DFT results

At the r2SCAN molecular dynamics level, the recoil ejection of F from the surface of hydroxylated monoclinic HfO2(001), with 7.6 bridging OH per nm², then modified (added HF: 0.9 per nm²) (single trajectory, F bonded to 1 surface Hf atom and 0.08 Å lower than the highest atom, given 8.409 eV of kinetic energy along the outward normal, 1.06 nm² supercell, T = 0 K) (remark: the fragment may still share charge with the slab where its flight was stopped) shows a sphere-integrated magnetic moment on the F after 5.95 fs of 0.00 Bohr magnetons, a sphere-integrated magnetic moment on the F after 12.42 fs of 0.00 Bohr magnetons, a sphere-integrated magnetic moment on the F after 18.31 fs of 0.00 Bohr magnetons, a sphere-integrated magnetic moment on the F after 25.99 fs of 0.00 Bohr magnetons, a sphere-integrated magnetic moment on the F after 34.31 fs of 0.00 Bohr magnetons and a sphere-integrated magnetic moment on the F after 41.67 fs of 0.00 Bohr magnetons.